Q: What does r2SCAN meta-GGA give for SnGeSi6 [Pm] (+2.25% shear strain between [100] and [001])?
A: The lowest optical phonon at the zone centre (negative if imaginary) is 54.53 cm⁻¹.

Q: What does DFT (PBEsol) give for monoclinic silver bismuthate [C2/m]?
A: The lowest optical phonon at the zone centre (negative if imaginary) is 65.31 cm⁻¹.

Task: estimate the MACE-MPA-0+D3(BJ) (machine-learned potential) result for Bi4SSe3Te2 [R3m].
Answer: lowest optical phonon at the zone centre (negative if imaginary) 18.13 cm⁻¹

Q: What does r2SCAN+D4 give for Sr2P2O7 [C2/m]?
A: The lowest optical phonon at the zone centre (negative if imaginary) is 44.93 cm⁻¹, the mean electronic relative permittivity is 2.575 and the long-wavelength refractive index (mean over directions) is 1.605.

Task: estimate the r2SCAN meta-GGA result for Ag2GaBO4 [I-4] (+1.5% biaxial strain in the (001) plane, other dimensions held).
Answer: lowest optical phonon at the zone centre (negative if imaginary) 66.91 cm⁻¹

Task: estimate the PET-OMat-S+D3(BJ) (machine-learned potential) result for wurtzite cadmium sulfide (applied [0001]–[1-100] shear of +0.75%).
Answer: lowest optical phonon at the zone centre (negative if imaginary) 40.35 cm⁻¹, mean lattice thermal conductivity at 300 K 11.74 W/(m K), lattice thermal conductivity across the c axis at 300 K 11.07 W/(m K), lattice thermal conductivity along the c axis at 300 K 13.09 W/(m K) and mean lattice thermal conductivity at 300 K with a single isotope of each element 12.32 W/(m K)
When unstrained CdS (P63mc) is measured, the thermal conductivity is 20 W/(m K) (300 K, approximate) and the thermal conductivity is 20 W/(m K) (along c, 300 K). When unstrained CdS (greenockite, P63mc) is measured, the thermal conductivity is 14 W/(m K) (in the basal plane).

Q: What does DFT (PBEsol) give for tetragonal KCuCl2 [I-42d]?
A: The lowest optical phonon at the zone centre (negative if imaginary) is 50.36 cm⁻¹, the mean electronic relative permittivity is 3.475 and the long-wavelength refractive index (mean over directions) is 1.864.

Q: What does DFT (PBEsol) give for orthorhombic calcium magnesium oxide [Pmmn]?
A: The lowest optical phonon at the zone centre (negative if imaginary) is 123.6 cm⁻¹, the mean electronic relative permittivity is 3.671 and the long-wavelength refractive index (mean over directions) is 1.916.

Q: What does r2SCAN meta-GGA give for Ba2AgCuS4 [C2/m] (on the lattice of Sr2AgCuS4)?
A: The lowest optical phonon at the zone centre (negative if imaginary) is -63.87 cm⁻¹.

Task: estimate the SevenNet-0 (machine-learned potential) result for orthorhombic Y2Ru2Ga [Immm].
Answer: lowest optical phonon at the zone centre (negative if imaginary) 80.79 cm⁻¹

Task: estimate the PET-MAD-S 1.6 (machine-learned potential) result for hexagonal VNbCSn [P-6m2].
Answer: lowest optical phonon at the zone centre (negative if imaginary) 73.38 cm⁻¹

Q: What does DFT (PBEsol) give for trigonal V2W3CN4 [P3m1]?
A: The lowest optical phonon at the zone centre (negative if imaginary) is 87.03 cm⁻¹, the resistivity from phonons at 300 K (in the basal plane) is 22.54 μΩ cm, the resistivity from phonons at 300 K (along c) is 23.65 μΩ cm, the electron-phonon coupling constant λ is 0.480 and the electrons' mean free path at 300 K is 6.045 nm.

Task: estimate the SevenNet-l3i5 (machine-learned potential) result for CoSnO3 [R-3].
Answer: lowest optical phonon at the zone centre (negative if imaginary) 102.6 cm⁻¹

Task: estimate the HSE12s result for rhombohedral molybdenum triboride [R-3m] (+2.4% (0001) biaxial strain).
Answer: lowest optical phonon at the zone centre (negative if imaginary) 254.1 cm⁻¹

Q: What does DFT (PBEsol) give for tetragonal ScPt2Ga [I4/mmm]?
A: The lowest optical phonon at the zone centre (negative if imaginary) is 86.42 cm⁻¹, the resistivity from phonons at 300 K (in the basal plane) is 47.94 μΩ cm, the resistivity from phonons at 300 K (along c) is 23.41 μΩ cm, the electron-phonon coupling constant λ is 0.190 and the electrons' mean free path at 300 K is 13.27 nm.

Q: What does r2SCAN meta-GGA give for rhombohedral BaMgAg2 [R-3m]?
A: The lowest optical phonon at the zone centre (negative if imaginary) is 62.12 cm⁻¹.